DFT results

According to diffusion Monte Carlo on cohesion (with LDA's fixed nodes), wurtsalt ZrZnN$_{2}$ (space group P3m1, #156) has a DMC cohesive energy of 5.18 eV per atom.
According to r2SCAN meta-GGA, Zn$_{2}$GeN$_{2}$ (space group P2$_{1}$, #4) has a magnetic moment of 0.0 μ_B/atom.
At the r²SCAN+rVV10 level, FeTa2Te6 (space group P4/mmm) (remark: the magnetic order is undecided) shows a largest atomic magnetic moment of 2.96 μB, a saturation magnetisation μ_0M_s of 0.16 T, an absolute spin polarisation at the Fermi level of 11 % and an energy advantage of parallel spin alignment over the best alternative arrangement of 0.0 meV per magnetic atom.
At the PBEsol+DMFT at 600 K with a fixed double counting level, Pd$_{3}$Co$_{2}$ (space group R$\bar{3}$m, #166) shows a relative DMFT spectral weight of the magnetic ions at the poorer gap edge (taken as 0 for no gap or a gap set by a wide band) of 0.00 %.
At the HSE06 hybrid DFT level, BiOsO4 (space group P21/c) shows a ΔE$_{f}$ of -1.0 eV per atom.
At the r²SCAN+rVV10 level, VScTe$_{2}$ (space group P$\bar{3}$m1, #164) shows a magnetic moment of 0.6 μ_B/atom.
At the r²SCAN+U level, Fe$_{9}$Cd$_{3}$O$_{16}$ (space group Cc, #9) (remark: the magnetic order is undecided) shows a magnetic moment of 0.0 μ_B/atom.
At the r²SCAN+U+rVV10 level, Ta$_{2}$CoO$_{7}$ (space group C222, #21) shows a volumetric mass density of 7.02 g cm⁻³ and an energy relative to competing phases of 78 meV/atom.